La₇Zr [Fm3̄m, cubic], Ca replacing La (next to 12 La), 1 in 28 / r2SCAN+SOC (remark: doubtful) / substitutional energy: 0.40 eV
LaHg₂Zn [Fm3̄m, cubic], Cd replacing Zn, 1 in 8 / r2SCAN (remark: doubtful) / substitutional energy: -0.44 eV
Sn₃GeSi₂ [Cm, monoclinic], In replacing Sn (site 2 of 6), 1 in 18 / HSE06 (remark: doubtful) / substitutional energy: 0.54 eV
Rb3KZn2Sn2 [Pm], Sr substituting for Rb (site 3 of 3), 1 in 12 / HSE06 (remark: doubtful: it includes the strain energy of another functional's geometry) / substitutional energy: 0.09 eV
LaCoGe₃ [I4mm, tetragonal], Sn replacing Ge (5-fold site), 1 in 15 / rev-vdW-DF2 (remark: doubtful: it includes the strain energy of another functional's geometry) / substitutional energy: 0.55 eV
Ir₂NiGa [Fm3̄m, cubic], Pt replacing Ir, 1 in 16 / r2SCAN / substitutional energy: -0.24 eV
Rb2SbF5 [Cmcm], Mg substituting for Sb, 1 in 4 / PBEsol / substitutional energy: -1.69 eV
Cs₅Hg₁₉ [I4/m, tetragonal], Au replacing Hg (4-fold site), 1 in 19 / PBEsol / substitutional energy: 0.11 eV
Pt₂AgSn₄ [R3̄m, rhombohedral], Al replacing Sn (4-fold site), 1 in 16 / rev-vdW-DF2 (remark: doubtful: it includes the strain energy of another functional's geometry) / substitutional energy: -0.76 eV
La₅InAl₄ [P4/mmm, tetragonal], Tl replacing Al (site 2 of 2), 1 in 16 / MACE-MPA-0 (machine-learned potential) / substitutional energy: -0.06 eV
Sr₄Ag [R3̄m, rhombohedral], Au replacing Ag, 1 in 7 / BEEF-vdW (remark: doubtful: it includes the strain energy of another functional's geometry) / substitutional energy: -1.23 eV
Hf₅Ti₂C₇ [C2/m, monoclinic], Si replacing C (site 2 of 4), 1 in 21 / HSE06 / substitutional energy: 3.47 eV
D022 NbPd₃, Zr replacing Pd (site 1 of 2), 1 in 27 / r2SCAN / substitutional energy: 0.57 eV
HgZnSeTe [P4̄m2, tetragonal], Li replacing Zn (next to 4 Se), 1 in 8 / PBEsol / substitutional energy: -0.50 eV
CuAl₅ [P3̄m1, trigonal], Ge replacing Al (site 3 of 3), 1 in 20 / rSCAN (remark: doubtful: it includes the strain energy of another functional's geometry) / substitutional energy: 0.62 eV
hafnium disilicide (HfSi₂) [C2/c, monoclinic], Ga replacing Hf, 1 in 10 / MS0 (remark: doubtful: it includes the strain energy of another functional's geometry) / substitutional energy: 3.95 eV
Ga₄Al₂P₃As₃ [P4̄m2, tetragonal], Sn replacing Ga (site 1 of 2), 1 in 16 / r2SCAN+D3(BJ) (remark: doubtful: it includes the strain energy of another functional's geometry) / substitutional energy: 1.89 eV
indium(III) antimonide-IV [Cmcm, orthorhombic], P replacing Sb (6-fold site), 1 in 12 / r2SCAN-L (remark: doubtful: it includes the strain energy of another functional's geometry) / substitutional energy: 0.23 eV
tungsten diarsenide (WAs₂) [C2/m, monoclinic], Ga replacing W, 1 in 12 / LDA (remark: doubtful: it includes the strain energy of another functional's geometry) / substitutional energy: 1.66 eV
BaLaTi₂O₆ [P4/mmm, tetragonal], Sr replacing Ba, 1 in 4 / PBEsol / substitutional energy: -0.02 eV
stannite Cu2HgGeS4 [I-42m], Bi substituting for S, 1 in 16 / PBEsol / substitutional energy: 1.85 eV
rock-salt InAs [Fm-3m], Au substituting for In, 1 in 27 / optB88-vdW (remark: doubtful: it includes the strain energy of another functional's geometry) / substitutional energy: 0.58 eV
Mg₆InAl [P4/mmm, tetragonal], Sn replacing Mg (next to 4 In and 8 Mg), 1 in 24 / BLYP (remark: doubtful: it includes the strain energy of another functional's geometry) / substitutional energy: 0.26 eV
LaScP [I4/mmm, tetragonal], Lu replacing Sc, 1 in 10 / r2SCAN / substitutional energy: 0.29 eV